DFT results

Cl6SbTlV (P312, no. 149) | r²SCAN+U+rVV10 | m*_DOS (electrons): 2.5 mₑ | effective DOS Nc (T = 300 K): 9.9e+19 cm⁻³ | gap to the next-higher conduction band in the same spin channel: 0.00 eV | hole effective mass mh*: 18 mₑ | m*_DOS,h: 12 mₑ | effective density of states in the valence band at 300 K: 1.1e+21 cm⁻³
Na2USnCl8 (P2/m) | r²SCAN+U | m*_DOS (electrons): 17 mₑ | effective DOS Nc (T = 300 K): 1.8e+21 cm⁻³ | gap to the next-higher conduction band in the same spin channel: 0.43 eV | exchange splitting between the conduction band minima of the two spin channels: 1.05 eV | hole effective mass mh*: 0.89 mₑ | m*_DOS,h: 2.3 mₑ
AsCuP (P21/c, no. 14) | r2SCAN | m*_DOS (electrons): 0.64 mₑ | effective DOS Nc (T = 300 K): 1.3e+19 cm⁻³ | ΔE to next CB: 0.34 eV | hole effective mass mh*: 0.53 mₑ | m*_DOS,h: 1.8 mₑ | effective density of states in the valence band at 300 K: 6.3e+19 cm⁻³
C20H11NO2 (C2/c, no. 15) | r²SCAN+rVV10 | m*_DOS (electrons): 6.8 mₑ | effective DOS Nc (T = 300 K): 4.4e+20 cm⁻³ | ΔE to next CB: 0.00 eV | hole effective mass mh*: 2.7 mₑ | m*_DOS,h: 2.5 mₑ | effective density of states in the valence band at 300 K: 9.8e+19 cm⁻³